| crystal | space group | case | functional | remark | result |
|---|---|---|---|---|---|
| IrIn3 | No. 62 | relaxed using the r2SCAN functional, c the shortest axis and b the longest | PBEsol | - | a-axis ρ₀λ figure of merit in the constant-mean-free-path approximation 21.6 ×10⁻¹⁶ Ω m²; ρ₀λ product along b (constant mean free path approximation) 20.6 ×10⁻¹⁶ Ω m²; (ρ₀λ)_c, constant mean free path 20.2 ×10⁻¹⁶ Ω m²; product of bulk resistivity and electron mean free path ρ_0λ (constant λ, conductivity averaged over directions) 20.8 ×10⁻¹⁶ Ω m² |
| a vacancy of Li at the 180° domain wall on (11-20) in R3c LiNbO3 | - | the Y wall, charge -1, defect at (0.25, 0.25, 0.25) of the non-polar parent's rhombohedral cell, one defect per 82 Å² of wall | HSE06 on r2SCAN+rVV10 geometries | not checked against measurements; uncorrected for its images' field, which can attract the wall | energy of attraction between the defect and the domain wall (negative if they repel) 0.096 eV; unsigned energy difference of the defect between the two domains 0.003 eV |
| Ti(CH3NCH2)(N(CH3)2)Cl2 adsorbed on Si/Ti-terminated C54-TiSi2(131) (axes a < b < c) | - | - | rev-vdW-DF2 | - | net Bader charge of the adsorbate -1.19 e; ΔΦ (after minus before adsorption) at one adsorbate per 1.11 nm² 0.27 eV; upper end of the adsorbate's harmonic vibrational spectrum 3038 1/cm |
| amorphous form of InGaZnO4 | - | Zn atom (bonded to 4 O; 3.47 Å from the defect) at an O vacancy (charge +2; the missing O was bonded to 1 In, 1 Ga and 2 Zn; nearest metals Zn at 1.9 Å, Ga at 2.1 Å, Zn at 2.5 Å, In at 3.0 Å and Ga at 3.1 Å) | r²SCAN | such values missed their lab check; a learned potential made the glass | ⁶⁷Zn NMR quadrupolar coupling parameter C_Q -30.5 MHz; EFG asymmetry parameter η 0.79 |
| the reaction SiH3SiH* → SiH3* + SiH* on Si-terminated IrSi(011) (axes b < a < c) | - | - | RPBE//rev-vdW-DF2 | - | activation barrier relative to the adsorbed reactant 0.59 eV |
| amorphous SiO2 film surface with an areal OH density of 4.1/nm² | - | reaction Hthd → thd* + H* (by O-H scission, opening one of the surface's Si-O bonds; Hthd = 2,2,6,6-tetramethyl-3,5-heptanedione (enol)), surface cell area 1.45 nm² | r2SCAN+rVV10 | one patch of a glass that a learned potential made; the slab has a lower form | q_Bader of the reacting Si atom at the transition state 3.35 e; q_Bader of the reacting H atom at the transition state 0.67 e |
| (0001) surface of β-Si3N4 covered by 6.0 NH2 and 6.0 NH per nm² | - | reaction N-H* + N-SiH2(NEt2)* → (N)2SiH2* + HNEt2 (later ligand exchange; following N-H* + SiH2(NEt2)2 → N-SiH2(NEt2)* + HNEt2; the grafted Si is bonded to one NH of the surface), 1.50 nm² supercell | r2SCAN+rVV10 | - | lower-bound estimate of the transition structure's imaginary frequency 63 1/cm |
| W substituting for Si at the coincidence interface of tetragonal WSi2(110) with Ta-terminated WC-type TaN(0001) | - | antisite occupying an Si site 1.0 Å from the interface plane, one per 0.71 nm², surface cells matched 4:9, rotated by 0.2°, TaN strained 3.1% and 2.3% | r²SCAN | not checked against measurements; an idealized interface, with no sites tried inside the TaN | impurity segregation energy with respect to a substitutional lattice site in bulk WSi2 (negative if bound) -3.15 eV |